compound & space group & method & remark & result \\
\hline
SmIrSb & Pnma & r²SCAN, with independent particles & - & k$_{film}$(365 nm) 2.02; index of refraction of the film at 365 nm 2.76 \\
GaOF & #92 & HSE06 hybrid DFT & - & p-type Fermi surface complexity factor calculated with the HSE06 hybrid functional 1.2; smallest eigenvalue of the HSE06 hole effective mass tensor 2.58 mₑ; largest principal hole effective mass (HSE06) 12.33 mₑ; minimum vertical separation between the two highest valence bands near the VBM (HSE06) 0.05 eV; assured valence-band Fermi surface complexity factor N$_v$*K* from HSE06 1.2; assured valence-band density of states effective mass at the HSE06 level 3.27 mₑ \\
Tl$_2$Cu$_3$Se$_6$O$_{18}$ & #2 & r²SCAN+U & without scattering by spins & lattice thermal conductivity along the a axis at room temperature from the Boltzmann transport equation with r2SCAN+U 1.99 W/m·K; κ$_{lat}$,b (300 K, BTE, r²SCAN+U) 1.09 W/m·K; lattice thermal conductivity along the c axis at room temperature (BTE, r2SCAN+U) 0.99 W/m·K; phonon thermal conductivity κ$_{ph}$ in the direction where it is highest, from the Boltzmann equation with r2SCAN+U at room temperature 2.09 W/m·K; directionally averaged isotopically pure lattice thermal conductivity κ$_{lat}$ at room temperature from the Boltzmann transport equation with r²SCAN+U 1.34 W/m·K \\
CuPtSr$_2$ & #160 & optB86b-vdW & - & calculated bandgap 0.00 eV \\